Simulation summary

amorphous-phase InGaZnO<sub>4</sub>, In atom (bonded to 6 O; 3.39 Å from the defect) at interstitial H (charge -1; as H on metal; nearest metals Ga at 1.7 Å, Zn at 1.8 Å, Ga at 2.9 Å, Zn at 2.9 Å and Ga at 3.2 Å)
functional: HSE06 on r2SCAN geometries
remark: such values missed their lab check, which had only other elements; a learned potential made the glass; usually not the lowest form at this charge
quadrupole coupling C_Q of ¹¹⁵In: 156 MHz